{"compound": "4H-SiC", "system": "Cd_{Si}, 4H polytype, charge 0, spin 1, on the hexagonal site of Si, about Cs symmetry, nucleus: Si with 4 C at 1.83 to 1.90 Å, 1.83 Å from the atom with the most spin, mean of 2 alike", "method": "HSE06", "remark": "the isotropic part lacks core polarization", "²⁹Si HFC A_xx (principal value of smallest magnitude) [MHz]": 11.1, "²⁹Si hyperfine parameter A_2 (principal values ordered by magnitude) [MHz]": 11.1, "²⁹Si principal hyperfine coupling constant of largest magnitude [MHz]": 11.5}